rev-vdW-DF2 run on SbAsF8 [P1] finished: calculated density = 3.55 g cm⁻³
r2SCAN run on RbKMn2P2 [P4mm, No. 99] finished: computed Eg = 1.2 eV
HSEsol run on CsKP3 [Fmmm, No. 69] finished: magnetic moment per atom = 0.0 μB/atom
HSE06+D3 run on SrBiO2Cl [Cmcm, No. 63] finished: magnetic moment per atom = 0.0 μB/atom
PBE run on BP [P63mc, No. 186] finished: calculated density = 2.95 g cm⁻³, cohesive energy per atom = 5.29 eV per atom; vs measured: BP (F-43m): density 2.89 g/cm³, cohesive energy 229 kcal/mol (four-coordinate structure)
r2SCAN+rVV10 run on RbAu3S2 [P-3m1, No. 164] finished: formation energy from the elements = -0.5 eV per atom
r2SCAN+rVV10 run on GeIBr2 [C2/m] finished: calculated density = 3.96 g cm⁻³, decomposition energy ΔEd (compound minus competing phases) = 19 meV/atom, cohesive energy per atom = 2.61 eV per atom
r2SCAN run on Ca2AuBi [P21/m, No. 11] finished: average volume per atom = 29 Å³ per atom